With PBEsol + dilute-defect thermodynamics, we obtain for an added Ti atom in TiSi (Pnma) (having taken the site of one Si, which it pushed off) (remark: not checked against measurements; it's magnetic in only some functionals) an effective E_f of the defect in stoichiometric material at low T of 5.82 eV.
Calculations on an added Al atom in CuAl (C2/m) (on the Cu sublattice, displacing the host Cu, monoclinic cell with β = 125°) with PBEsol + dilute-defect thermodynamics (remark: not checked against measurements) yield an effective E_f of the defect in stoichiometric material at low T of 0.95 eV.